We ran r2SCAN on the (100) surface of Au6In2Sn in No. 12 (6.5 Å thin film) and found that its workfunction is 4.41 eV. When La2Y2BiSb in Imma is calculated with PBEsol, the compression modulus is 59 GPa.